Calculated properties

When the surface reaction CH3C(CH)(CH3)NH2_ads → CH3C(C)(CH3)NH2_ads + H_ads on single-crystal Ru(0001) is calculated with rev-vdW-DF2, the C-H distance in the transition state (breaking bond) is 1.58 Å, the magnitude of the transition state's imaginary frequency (rigid slab) is 762 cm-1, the net Bader charge on the adsorbate in the transition state is -0.39 e and the zero-point correction to the forward barrier is -0.11 eV. We ran DD-PBE0 on HSE06 geometries on a native Si interstitial in diamond cubic Si (Fd-3m) (charge -1, spin 1/2, about C2v symmetry, nucleus: Si with 4 Si at 2.35 to 2.36 Å, 5.99 Å from the atom with the most spin, mean of 4 alike) (remark: probably depends on the cell's size; sensitive to the k-mesh) and found that its net spin on the atom (in its Voronoi cell) is 0.002 electrons. We ran rev-vdW-DF2 on the band of the symmetric C-H stretch of CH3 bonded to Si (3 modes per cell) at the reacting site after the step N-H* + SiMe3Cl → N-SiMe3* + HCl on β-Si3N4(0001) with surface densities of 6.0 nm⁻² for NH2 and 6.0 nm⁻² for NH (1.5 nm² cell) (remark: not checked against measurements; the product may have lower forms) and found that its infrared intensity (per cell, field normal to the surface) is 4.1 km/mol. We ran r2SCAN-D4//ωB97X-D3(BJ) on the dissociation of GeBr2I into GeBr2 and I in the gas phase (remark: not checked against measurements) and found that its bond dissociation energy at 0 K is 1.08 eV. When Si dangling bond with two Si and one O back bonds near the Si(001)/HfO2 interface (0.6 Å into the Si from interface 2, the lower (001) face of Si against HfO2) is calculated with TASK (remark: one site in one model; one charge is only metastable; the same calculation in HSE06 failed its lab check), the transition level above valence band of Si (+1/0) is -0.09 eV. When antipolar orthorhombic (Pbca) HfO2 with Al on 12.5% of the cation sites and compensating vacancies on 3.12% of the O sites, with the dopants filling adjacent cation planes in turn, normal to the polar phase's a axis (stress-free, Hf28Al4O62 cell) is calculated with r2SCAN+rVV10, the mean Bader charge of Al is 2.59 e, the mean Bader charge of Hf is 2.73 e and the mean Bader charge of O is -1.40 e. We ran HSE06 on an In-site vacancy in bixbyite In2O3 (Ia-3) (charge +1, spin 1, on the In site with 6 O at a mean 2.19 Å, about C1 symmetry, nucleus: O with 1 O at 1.31 Å and 1 In at 2.47 Å, 3.66 Å from the atom with the most spin, mean of 2 alike) (remark: a lower, rearranged state exists; the state is in doubt) and found that its principal ¹⁷O hyperfine value (smallest in size) is 16.5 MHz, its principal ¹⁷O hyperfine value (middle in size) is 19.3 MHz, its principal ¹⁷O hyperfine value (largest in size) is -108 MHz and its core-polarization part of the isotropic ¹⁷O hyperfine coupling is 35.0 MHz. When BH3 adsorbed on fluorinated α-Al2O3(0001), with 15.3 bridging F per nm² (coverage 0.73 per nm², intact) is calculated with r2SCAN+rVV10, the net Bader charge on the adsorbate is 0.00 e and the vacuum level shift on adsorption is 0.11 eV. When the dissociation of CHClBr2 into CClBr2 and H in the gas phase is calculated with CCSD(T)//ωB97X-D3(BJ) (remark: not checked against measurements), the bond dissociation energy at 0 K is 3.97 eV. When H2O adsorbed on a full inhibitor layer of acetic acid (bound by AcOH + OH* → C2H3O2* + H2O; 3.4 per nm²) on W native oxide, modeled as a-WO3 with 4.1 OH/nm² (1.46 nm² cell) is calculated with r2SCAN+rVV10 (remark: this method missed its lab check on layers' densities and losses; one patch of a glass that a learned potential made), the molecular adsorption energy (negative if bound) is -0.92 eV. We ran scalar-relativistic r2SCAN on a two-atom system of uncharged K and Ti in free space (lowest electronic state found, spin-unrestricted) and found that its expectation value of S² (0.2 Å apart) is 0.78, its expectation value of S² (0.25 Å apart) is 3.75, its expectation value of S² (0.3 Å apart) is 3.75, its expectation value of S² (0.35 Å apart) is 3.75, its expectation value of S² (0.4 Å apart) is 0.76 and its expectation value of S² (0.45 Å apart) is 0.75. We ran rev-vdW-DF2 with HSE06 band edges on interstitial Co in zinc-blende ZnSe (F-43m) (with the pure elements as reservoirs) (remark: a lower state may be missing; not checked against measurements) and found that its formation energy with Fermi level in mid gap is 2.24 eV and its most stable charge with Fermi level in mid gap is 1 e. We ran PBEsol ΔSCF on r2SCAN+rVV10 geometries on a Cl atom (bonded to 3 W of the surface) of reacted SiHCl3 (split into Cl2HSi (on W) and Cl (on W)) on W(110) (clean surface) (coverage 0.88 per nm²) (remark: not checked against measurements; other products may be lower) and found that its core-level Cl 2p3/2 binding-energy shift (relative to Cl bonded to Si in gaseous SiHCl3, after adding the adsorbate-free surface's work function) is -1.98 eV. When the fifth intermediate in the aqueous cleavage of the Si-N bond of Si(SiH3)(NH2)2-NHSiH3 (a cluster model of silicon-rich nitride) by HF (3 further explicit waters, etchant at 1 mol/L, associative path; at this point: adduct) is calculated with B3LYP-D4/C-PCM, the Si-N distance (bond to the leaving group) is 2.063 Å. We ran r2SCAN+rVV10//rev-vdW-DF2 on CH3OH(ad) on a Rh(111) slab preloaded with 1.9 acac ligands per nm² (1.57 nm² cell, acac: acetylacetonate) (remark: the same calculation in rev-vdW-DF2 missed its lab check on clean surfaces; the slab's lower magnetic state isn't used; the clean surface's cell may differ in width) and found that its change in adsorption energy from the clean surface (positive if weaker) is -0.32 eV. We ran LAK on r2SCAN geometries on an O atom (bonded to 1 In, 1 Ga and 1 Zn; 2.63 Å from the defect) at an O vacancy holding one H (charge +1; as H on metal; the missing O was bonded to 1 In, 1 Ga and 2 Zn; nearest metals Ga at 1.7 Å, Zn at 2.1 Å, Zn at 2.3 Å, In at 2.8 Å and Ga at 3.5 Å) in amorphous In-Ga-Zn oxide (In:Ga:Zn = 1:3:2) (remark: such values missed their lab check; a learned potential made the glass) and found that its quadrupole coupling C_Q of ¹⁷O is 5.03 MHz. We ran r2SCAN with spin–orbit coupling + Boltzmann transport on CsCl-type RhBe (remark: the same calculation in r2SCAN missed its lab check) and found that its electron mean free path at 295 K, as ρλ over the phonon-limited resistivity is 8.37 nm and its current-weighted electron mean free path at 295 K is 9.14 nm. When the complex formed by O at the C position and a Si-site vacancy in 4H-SiC (4H polytype, charge -2, on the Si site with 4 C at 1.88 to 1.89 Å and the C site with 4 Si at 1.88 to 1.90 Å, atom: Si with 1 O at 1.83 Å and 3 C at 1.85 to 1.87 Å, 1.8 Å from the defect) is calculated with r2SCAN, the Bader charge of Si (ground state) is 2.80 e and the change in the Bader charge of Si (from the perfect crystal) is 0.06 e. When the reaction CH3C(O)CHC(CH2)O* → CH2C(O)CHC(CH2)O* + H* on Si-terminated PtSi(011) (axes b < a < c) is calculated with rev-vdW-DF2 (remark: not checked against measurements), the reaction energy (each species adsorbed separately) is -0.31 eV. When an ordered monolayer of the sulfonic acid C8H18O3S (R-SO3H → RSO3* + H*, R = octyl, H* on a surface anion) on bare m-HfO2(-111) surface is calculated with optB88-vdW on rev-vdW-DF2 geometries (remark: not checked against measurements; a small difference, which magnifies errors), the reaction energy per added molecule (on going from 2.29 to 4.58 per nm², negative if favourable) is -2.4 eV. We ran ωB97M-V/SMD//B3LYP-D4 on the aqueous cleavage of the Si-N bond of Si(SiH3)(NH2)2-NHSiH3 (a cluster model of silicon-rich nitride) by HF (3 further explicit waters, etchant at 1 mol/L, associative path) (remark: this method missed its lab check; the change with temperature is unreliable; probably overstates the barrier, as another protonated group would leave first; ωB97M-V's Si-N barriers are far below those from measured etch rates) and found that its Gibbs energy barrier at 80 °C (largest rise from the reactants or any minimum reached first) is 73.9 kJ/mol and its log10 of the Eyring rate per bond in s⁻¹ (80 °C, 1 mol/L of etchant) is 1.9. We ran ωB97X-D3(BJ) on gaseous OH (name: hydroxyl radical) and found that its O-H distance is 0.975 Å. We ran rev-vdW-DF2 on N on Te's site beside a vacancy of Te across the layer in free-standing monolayer 2H-MoTe2 (remark: such values missed their lab check) and found that its transition level above valence band (+1/0) is 0.36 eV, its transition level below conduction band (+1/0) is 0.75 eV, its transition level relative to the vacuum level (+1/0) is -4.72 eV, its transition level above valence band (0/-1) is 1.04 eV, its transition level below conduction band (0/-1) is 0.07 eV and its transition level relative to the vacuum level (0/-1) is -4.04 eV. We ran LAK ΔSCF on r2SCAN geometries on an In atom (neighbours O at 2.05, 2.12, 2.13, 2.17 and 2.22 Å; nearest metal Zn at 2.92 Å; 2.35 Å from the defect) at an O vacancy (charge +2; the missing O was bonded to 2 In and 1 Zn; nearest metals Zn at 2.1 Å, In at 2.2 Å, In at 2.3 Å, In at 3.3 Å and Zn at 3.5 Å) in amorphous 2:1:3 indium-gallium-zinc oxide (remark: not checked against measurements; a learned potential made the glass; without the cell's charged background, about 0.2 eV higher per unit of positive charge) and found that its core-level In 3d binding-energy shift (relative to its element's mean in the defect-free film) is -0.13 eV.